r2SCAN+rVV10 predicts that melt-quenched amorphous Si–N–H (60 at.% Si, 13 at.% N and 27 at.% H, density 1.966 g/cm³) (remark: a learned potential made the glass; this method failed its lab check; its conductivities tend to be low) has a thermal conductivity at 600 K from Allen-Feldman theory of 0.570 W/mK. r2SCAN+rVV10 predicts that amorphous Ge50Si11S39 (remark: a learned potential made the glass; this method failed its lab check; its conductivities tend to be low) has a thermal conductivity at 100 K from Allen-Feldman theory of 0.212 W/mK, a thermal conductivity at 150 K from Allen-Feldman theory of 0.237 W/mK, a thermal conductivity at 200 K from Allen-Feldman theory of 0.249 W/mK, a thermal conductivity at 250 K from Allen-Feldman theory of 0.255 W/mK, a thermal conductivity at 400 K from Allen-Feldman theory of 0.263 W/mK and a thermal conductivity at 500 K from Allen-Feldman theory of 0.264 W/mK. r2SCAN+rVV10 predicts that melt-quenched amorphous Hf0.54Si0.24Ti0.11Zr0.11O2 (remark: a learned potential made the glass; this method failed its lab check; its conductivities tend to be low) has a thermal conductivity at 600 K from Allen-Feldman theory of 0.905 W/mK. r2SCAN+rVV10 gives amorphous Si75C25 at 2.384 g/cm³ (remark: a learned potential made the glass; this method failed its lab check; its conductivities tend to be low) a thermal conductivity at 100 K from Allen-Feldman theory of 0.395 W/mK, a thermal conductivity at 150 K from Allen-Feldman theory of 0.556 W/mK, a thermal conductivity at 200 K from Allen-Feldman theory of 0.654 W/mK, a thermal conductivity at 250 K from Allen-Feldman theory of 0.715 W/mK, a thermal conductivity at 400 K from Allen-Feldman theory of 0.797 W/mK and a thermal conductivity at 500 K from Allen-Feldman theory of 0.820 W/mK. r2SCAN+rVV10 predicts that melt-quenched amorphous Si0.69Zr0.16Al0.15O1.925 (remark: a learned potential made the glass; this method failed its lab check; its conductivities tend to be low) has a thermal conductivity at 100 K from Allen-Feldman theory of 0.439 W/mK, a thermal conductivity at 150 K from Allen-Feldman theory of 0.604 W/mK, a thermal conductivity at 200 K from Allen-Feldman theory of 0.718 W/mK, a thermal conductivity at 250 K from Allen-Feldman theory of 0.800 W/mK, a thermal conductivity at 400 K from Allen-Feldman theory of 0.947 W/mK and a thermal conductivity at 500 K from Allen-Feldman theory of 1.00 W/mK. r2SCAN+rVV10 gives melt-quenched amorphous Si–H (67 at.% Si and 33 at.% H, density 1.836 g/cm³) (remark: a learned potential made the glass; the alloy has partly unmixed; this method failed its lab check; its conductivities tend to be low) a thermal conductivity at 600 K from Allen-Feldman theory of 0.510 W/mK. r2SCAN+rVV10 gives melt-quenched amorphous Si–C–N–H (51 at.% Si, 28 at.% C, 15 at.% N and 6 at.% H, density 2.191 g/cm³) (remark: a learned potential made the glass; this method failed its lab check; its conductivities tend to be low) a thermal conductivity at 100 K from Allen-Feldman theory of 0.346 W/mK, a thermal conductivity at 150 K from Allen-Feldman theory of 0.521 W/mK, a thermal conductivity at 200 K from Allen-Feldman theory of 0.644 W/mK, a thermal conductivity at 250 K from Allen-Feldman theory of 0.728 W/mK, a thermal conductivity at 400 K from Allen-Feldman theory of 0.863 W/mK and a thermal conductivity at 500 K from Allen-Feldman theory of 0.905 W/mK. r2SCAN+rVV10 predicts that melt-quenched amorphous Si0.82Al0.18OxNy (N/(N+O) = 0.67) (remark: a learned potential made the glass; this method failed its lab check; its conductivities tend to be low) has a thermal conductivity at 600 K from Allen-Feldman theory of 1.69 W/mK. r2SCAN+rVV10 predicts that melt-quenched amorphous Al0.38K0.25Ca0.21Si0.16O1.225 (remark: a learned potential made the glass; this method failed its lab check; its conductivities tend to be low) has a thermal conductivity at 600 K from Allen-Feldman theory of 0.867 W/mK. r2SCAN+rVV10 gives melt-quenched amorphous Si0.75Mg0.25O1.75 (remark: a learned potential made the glass; this method failed its lab check; its conductivities tend to be low) a thermal conductivity at 100 K from Allen-Feldman theory of 0.479 W/mK, a thermal conductivity at 150 K from Allen-Feldman theory of 0.676 W/mK, a thermal conductivity at 200 K from Allen-Feldman theory of 0.812 W/mK, a thermal conductivity at 250 K from Allen-Feldman theory of 0.908 W/mK, a thermal conductivity at 400 K from Allen-Feldman theory of 1.07 W/mK and a thermal conductivity at 500 K from Allen-Feldman theory of 1.13 W/mK. r2SCAN+rVV10 gives melt-quenched amorphous SiOxNy (N/(N+O) = 0.64) (remark: a learned potential made the glass; this method failed its lab check; its conductivities tend to be low) a thermal conductivity at 100 K from Allen-Feldman theory of 0.468 W/mK, a thermal conductivity at 150 K from Allen-Feldman theory of 0.754 W/mK, a thermal conductivity at 200 K from Allen-Feldman theory of 0.975 W/mK, a thermal conductivity at 250 K from Allen-Feldman theory of 1.14 W/mK, a thermal conductivity at 400 K from Allen-Feldman theory of 1.45 W/mK and a thermal conductivity at 500 K from Allen-Feldman theory of 1.55 W/mK. r2SCAN+rVV10 gives melt-quenched amorphous Ge23In12Se65 (remark: a learned potential made the glass; this method failed its lab check; its conductivities tend to be low) a thermal conductivity at 100 K from Allen-Feldman theory of 0.140 W/mK, a thermal conductivity at 150 K from Allen-Feldman theory of 0.150 W/mK, a thermal conductivity at 200 K from Allen-Feldman theory of 0.155 W/mK, a thermal conductivity at 250 K from Allen-Feldman theory of 0.157 W/mK, a thermal conductivity at 400 K from Allen-Feldman theory of 0.160 W/mK and a thermal conductivity at 500 K from Allen-Feldman theory of 0.160 W/mK. r2SCAN+rVV10 gives melt-quenched amorphous As31Ge12Sb9Se48 (remark: a learned potential made the glass; this method failed its lab check; its conductivities tend to be low) a thermal conductivity at 100 K from Allen-Feldman theory of 0.131 W/mK, a thermal conductivity at 150 K from Allen-Feldman theory of 0.138 W/mK, a thermal conductivity at 200 K from Allen-Feldman theory of 0.142 W/mK, a thermal conductivity at 250 K from Allen-Feldman theory of 0.143 W/mK, a thermal conductivity at 400 K from Allen-Feldman theory of 0.145 W/mK and a thermal conductivity at 500 K from Allen-Feldman theory of 0.146 W/mK. r2SCAN+rVV10 predicts that melt-quenched amorphous La0.59Hf0.41OxNy (N/(N+O) = 0.28) (remark: a learned potential made the glass; this method failed its lab check; its conductivities tend to be low) has a thermal conductivity at 600 K from Allen-Feldman theory of 0.823 W/mK. r2SCAN+rVV10 gives melt-quenched amorphous Si–B–N–H (15 at.% Si, 17 at.% B, 38 at.% N and 30 at.% H, density 2.367 g/cm³) (remark: a learned potential made the glass; this method failed its lab check; its conductivities tend to be low) a thermal conductivity at 100 K from Allen-Feldman theory of 0.387 W/mK, a thermal conductivity at 150 K from Allen-Feldman theory of 0.603 W/mK, a thermal conductivity at 200 K from Allen-Feldman theory of 0.774 W/mK, a thermal conductivity at 250 K from Allen-Feldman theory of 0.908 W/mK, a thermal conductivity at 400 K from Allen-Feldman theory of 1.17 W/mK and a thermal conductivity at 500 K from Allen-Feldman theory of 1.26 W/mK. r2SCAN+rVV10 gives melt-quenched amorphous Si0.61Y0.39OxNy (N/(N+O) = 0.31) (remark: a learned potential made the glass; this method failed its lab check; its conductivities tend to be low) a thermal conductivity at 100 K from Allen-Feldman theory of 0.393 W/mK, a thermal conductivity at 150 K from Allen-Feldman theory of 0.541 W/mK, a thermal conductivity at 200 K from Allen-Feldman theory of 0.644 W/mK, a thermal conductivity at 250 K from Allen-Feldman theory of 0.719 W/mK, a thermal conductivity at 400 K from Allen-Feldman theory of 0.849 W/mK and a thermal conductivity at 500 K from Allen-Feldman theory of 0.895 W/mK. r2SCAN+rVV10 predicts that melt-quenched amorphous Sn0.45In0.32Ga0.23O1.725 (remark: a learned potential made the glass; this method failed its lab check; its conductivities tend to be low) has a thermal conductivity at 600 K from Allen-Feldman theory of 0.922 W/mK. r2SCAN+rVV10 predicts that melt-quenched amorphous Ag20S50Sb23Se7 (remark: a learned potential made the glass; this method failed its lab check; its conductivities tend to be low) has a thermal conductivity at 600 K from Allen-Feldman theory of 0.221 W/mK. r2SCAN+rVV10 gives (TiO2)0.83(Bi2O3)0.17 glass (remark: a learned potential made the glass; this method failed its lab check; its conductivities tend to be low) a thermal conductivity at 100 K from Allen-Feldman theory of 0.393 W/mK, a thermal conductivity at 150 K from Allen-Feldman theory of 0.582 W/mK, a thermal conductivity at 200 K from Allen-Feldman theory of 0.724 W/mK, a thermal conductivity at 250 K from Allen-Feldman theory of 0.825 W/mK, a thermal conductivity at 400 K from Allen-Feldman theory of 0.987 W/mK and a thermal conductivity at 500 K from Allen-Feldman theory of 1.04 W/mK. r2SCAN+rVV10 gives (Al2O3)0.391(HfO2)0.377(SiO2)0.174(La2O3)0.058 glass (remark: a learned potential made the glass; this method failed its lab check; its conductivities tend to be low) a thermal conductivity at 600 K from Allen-Feldman theory of 1.08 W/mK. r2SCAN+rVV10 predicts that melt-quenched amorphous As16P5Se79 (remark: a learned potential made the glass; this method failed its lab check; its conductivities tend to be low) has a thermal conductivity at 100 K from Allen-Feldman theory of 0.125 W/mK, a thermal conductivity at 150 K from Allen-Feldman theory of 0.131 W/mK, a thermal conductivity at 200 K from Allen-Feldman theory of 0.133 W/mK, a thermal conductivity at 250 K from Allen-Feldman theory of 0.134 W/mK, a thermal conductivity at 400 K from Allen-Feldman theory of 0.136 W/mK and a thermal conductivity at 500 K from Allen-Feldman theory of 0.136 W/mK. r2SCAN+rVV10 gives melt-quenched amorphous Si0.62P0.3Y0.08O2.11 (remark: a learned potential made the glass; this method failed its lab check; its conductivities tend to be low) a thermal conductivity at 100 K from Allen-Feldman theory of 0.397 W/mK, a thermal conductivity at 150 K from Allen-Feldman theory of 0.533 W/mK, a thermal conductivity at 200 K from Allen-Feldman theory of 0.627 W/mK, a thermal conductivity at 250 K from Allen-Feldman theory of 0.696 W/mK, a thermal conductivity at 400 K from Allen-Feldman theory of 0.823 W/mK and a thermal conductivity at 500 K from Allen-Feldman theory of 0.872 W/mK. r2SCAN+rVV10 predicts that melt-quenched amorphous Ga17Se83 (remark: a learned potential made the glass; this method failed its lab check; its conductivities tend to be low) has a thermal conductivity at 100 K from Allen-Feldman theory of 0.132 W/mK, a thermal conductivity at 150 K from Allen-Feldman theory of 0.140 W/mK, a thermal conductivity at 200 K from Allen-Feldman theory of 0.143 W/mK, a thermal conductivity at 250 K from Allen-Feldman theory of 0.144 W/mK, a thermal conductivity at 400 K from Allen-Feldman theory of 0.146 W/mK and a thermal conductivity at 500 K from Allen-Feldman theory of 0.147 W/mK. r2SCAN+rVV10 predicts that melt-quenched amorphous Hf0.5La0.39Zr0.11OxNy (N/(N+O) = 0.13) (remark: a learned potential made the glass; this method failed its lab check; its conductivities tend to be low) has a thermal conductivity at 100 K from Allen-Feldman theory of 0.410 W/mK, a thermal conductivity at 150 K from Allen-Feldman theory of 0.548 W/mK, a thermal conductivity at 200 K from Allen-Feldman theory of 0.646 W/mK, a thermal conductivity at 250 K from Allen-Feldman theory of 0.715 W/mK, a thermal conductivity at 400 K from Allen-Feldman theory of 0.819 W/mK and a thermal conductivity at 500 K from Allen-Feldman theory of 0.849 W/mK.